Formula, Symmetry, System, Method, Remark, Result, measured
SnAsSe3, -, two-dimensional crystal, LDA, -, calculated minimum direct energy gap 0.666 eV, -
Hg2Zn2SeTe3, Pm, -1% biaxial strain in the (001) plane, Stillinger-Weber (force field), -, average volume per atom 29.1 Å³ per atom, -
Ge2SSe, P21/c, -, rVV10, -, average volume per atom 23.9 Å³ per atom, -
In2PAs, P-4m2, [001] axis strained uniaxially by +1.5%, LDA, -, elastic strain energy 0.994 meV/atom; tension-positive uniaxial stress 0.830 GPa, -
PdNi3Pt2Si2, Pm, -, SCAN, -, DOS within ~0.2 eV of E_F 0.478 states/eV per atom, -
ZrTi2GeO8, P2, [010] axis strained uniaxially by -1.5%, LDA, -, conduction-band effective mass 0.92 mₑ, -
Ti2HgC2, P4mm, -, PBE, -, enthalpy of formation -0.01 eV atom⁻¹, -
A7 Sb, -, +2.25% biaxial strain parallel to (11-20), PBE, -, average in-plane stress (tensile positive) 1.349 GPa, -
rock-salt TiC, Fm-3m, -, GFN1-xTB (tight binding), without LO-TO splitting, highest phonon wavenumber at q = 0 (without LO–TO splitting) 381 1/cm, -
cubic BaSnO3, Pm-3m, +0.5% uniaxial strain along [111], CHGNet 0.3.0 (machine-learned potential), without LO-TO splitting, highest phonon wavenumber at q = 0 (without LO–TO splitting) 515 1/cm, "BaSnO3 (cubic perovskite, Pm-3m): highest zone-centre phonon 723 cm⁻¹ (single crystal, LO3 mode, flux-grown, far-IR spectroscopy)"
antiperovskite Lu3InN, Pm-3m, -, WC, -, enthalpy of formation -1.07 eV atom⁻¹, -
Ga4PAsSb2, Cm, -, PBE, -, enthalpy of formation -0.23 eV atom⁻¹, -
LuAl3O6, R3, +2.25% biaxial strain parallel to (11-20), PBEsol, -, calculated minimum direct energy gap 4.591 eV, -
ReO3-type AlF3, -, +1% biaxial strain parallel to (001), LDA, -, conduction-band effective mass 0.55 mₑ, -
In2PSb, P3m1, [0001] axis strained uniaxially by +0.5%, SevenNet-l3i5 (machine-learned potential), -, average volume per atom 31.7 Å³ per atom, -
In2O3, Pnma, -, r2SCAN+D3(BJ), doubtful: it includes the strain energy of another functional's geometry, relative energy vs. the Pbcn polymorph 190.5 meV/atom, -
NaLaTi2O6, P4/mmm, -, PBE, doubtful: it includes the strain energy of another functional's geometry, enthalpy of formation -3.05 eV atom⁻¹, -
TlGaBi2, P4/mmm, 6 GPa, PBE, -, average volume per atom 26.4 Å³ per atom, -
Al12As9SbP2, Pm, +2.4% biaxial strain parallel to (010), PBEsol, -, hole effective mass m_h* harmonically averaged over directions 0.228 mₑ, -
Dy2IrNi, Fm-3m, -, PBE, -, net magnetization 2.42 μB per atom, -
Sr3Hf2SnO9, P-3m1, -, SevenNet-0 (machine-learned potential), -, average volume per atom 14.1 Å³ per atom, -
Cr2AgO4, Fd-3m, -, PBE+U, -, net magnetization 0.71 μB per atom, -
La2NiTiO6, Fm-3m, -, SevenNet-l3i5 (machine-learned potential), -, average volume per atom 12.2 Å³ per atom, -
Zn4SSe2Te, Ama2, -, PBEsol, -, conduction-band effective mass 0.09 mₑ, -